First-principles data

At the rev-vdW-DF2 level, the SiH₂Br₂ adsorbate on Mo(111) (remark: this method missed its lab check; some starts fell apart, so it may be short-lived) shows an adsorption energy, with more negative values meaning stronger binding of -0.89 eV and a formation energy w.r.t. HBr(g) + SiH₄(g) + H₂(g) of -2.41 eV.

According to RPBE//rev-vdW-DF2, dmbd adsorbed on Al-terminated RuAl(100) (dmbd: 2,3-dimethylbutadiene) (remark: the same calculation in rev-vdW-DF2 missed its lab check) has an adsorption energy, with more negative values meaning stronger binding of -0.90 eV and a formation energy referenced to gas-phase CH₄ and H₂ of 5.61 eV.

At the rev-vdW-DF2 level, the CH₃ adsorbate on Ru(10-11) (remark: this method missed its lab check) shows an adsorption energy, with more negative values meaning stronger binding of -2.65 eV and a formation energy referenced to gas-phase CH₄ and H₂ of -0.19 eV.

At the optB88-vdW//rev-vdW-DF2 level, CH₃CHCH₂ on Rh(111) with 9.9 preadsorbed CO per nm² (A = 1.01 nm²) (remark: the same calculation in rev-vdW-DF2 missed its lab check on clean surfaces) shows an adsorption energy, with more negative values meaning stronger binding of -0.30 eV and an E_ads − E_ads(clean surface), positive if weaker of 0.96 eV.

At the rev-vdW-DF2//r2SCAN+rVV10 level, the CH₃F adsorption complex on OH-covered amorphous Al₂O₃, with 7.2 OH groups/nm² (molecular adsorption, coverage 0.90 nm⁻²) (remark: not checked against measurements; one small patch, and a learned potential made the glass; the surface is metastable, as it has a lower form) shows an Ead (negative values indicate attraction to the surface) of -0.53 eV.

At the RPBE-D3//r2SCAN+rVV10 level, octafluorocyclobutane adsorbed on a free monolayer of MoS2 (molecular adsorption, coverage 0.72 nm⁻²) (remark: not checked against measurements) shows an Ead (negative values indicate attraction to the surface) of -0.23 eV.

According to rev-vdW-DF2, TiF₄ on Ir(111) with one fcc-hollow O per four surface Ir atoms in a (2×2) arrangement (molecular adsorption, coverage 0.98 nm⁻²) (remark: not checked against measurements; partly dissociated, with a bond stretched by over 18%; a bond of the surface opens) has an Ead (negative values indicate attraction to the surface) of -0.42 eV.

At the rev-vdW-DF2//r2SCAN+rVV10 level, SiMe3Cl adsorbed on hydroxylated bixbyite Y2O3(111), with 3.1 bridging OH per nm² (coverage 0.52 per nm², intact) (remark: not checked against measurements; at best metastable, as a reacted form is lower in r2SCAN+rVV10) shows an Ead (negative values indicate attraction to the surface) of -0.62 eV.

At the HSE06-D3//r2SCAN+rVV10 level, TiCl4 adsorbed on 4H-SiC(0001), with one H on each top Si atom (coverage 1.02 per nm², intact) (remark: not checked against measurements) shows an Ead (negative values indicate attraction to the surface) of -0.50 eV.

At the rev-vdW-DF2//r2SCAN+rVV10 level, Hf(NEt2)4 adsorbed on amorphous Si3N4 with 4.3 NH2 and 4.3 NH per nm² (molecular adsorption, coverage 0.43 nm⁻²) (remark: not checked against measurements; one small patch, and a learned potential made the glass; the surface is metastable, as it has a lower form) shows an Ead (negative values indicate attraction to the surface) of -0.96 eV.

At the HSE06-D3//r2SCAN+rVV10 level, Hf(OMe)4 adsorbed on Si(100)-(2×1), with one Cl on each dimer atom (molecular adsorption, coverage 0.85 nm⁻²) (remark: not checked against measurements; counts from the monomer, though the vapour can be largely dimers; at best metastable, as a reacted form is lower in r2SCAN+rVV10) shows an Ead (negative values indicate attraction to the surface) of -0.50 eV.

At the rev-vdW-DF2//r2SCAN+rVV10 level, BCl₃ on the wurtzite ZnO(10-10) facet, hydroxylated with 3.0 terminal and 3.0 bridging OH per nm² and carrying 3.0 H₂O per nm² (molecular adsorption, coverage 0.75 nm⁻²) (remark: not checked against measurements; at best metastable, as a reacted form is lower in r2SCAN+rVV10; a bond of the surface opens) shows an Ead (negative values indicate attraction to the surface) of -1.63 eV.

At the RPBE-D3//r2SCAN+rVV10 level, GaEt3 adsorbed on fluorinated bixbyite In2O3(111), with 10.1 F per nm² (coverage 0.56 per nm², intact) (remark: not checked against measurements; its spin isn't that in which it was relaxed; the gap nearly closes, so it's sensitive to the cell and method; one of several forms of this termination; at best metastable, as a reacted form is lower in r2SCAN+rVV10) shows an Ead (negative values indicate attraction to the surface) of -1.32 eV.

According to ωB97M-V//r2SCAN+rVV10, RuCp2 adsorbed on bare Cu2O(111) (molecular adsorption, coverage 0.81 nm⁻²) (remark: not checked against measurements) has an Ead (negative values indicate attraction to the surface) of -1.19 eV.

At the RPBE-D3//r2SCAN+rVV10 level, butanal adsorbed on amorphous SiO2 with 4.1 Si-CH3 per nm² (coverage 0.69 per nm², intact) (remark: not checked against measurements; one small patch, and a learned potential made the glass; at best metastable, as a reacted form is lower in r2SCAN+rVV10) shows an Ead (negative values indicate attraction to the surface) of -0.57 eV.

At the rev-vdW-DF2//r2SCAN+rVV10 level, atomic H adsorbed on chlorinated rutile TiO2(110), with 2.6 terminal Cl and 2.6 bridging Cl per nm² (adsorbate surface density 0.87 × 10¹⁸ m⁻²) (remark: not checked against measurements; a self-trapped state could be lower; the gap nearly closes, so it's sensitive to the cell and method; depends on the slab's thickness) shows an Ead (negative values indicate attraction to the surface) of -2.85 eV and an adsorption energy per half H₂ molecule consumed, free H₂ as reference of -0.42 eV.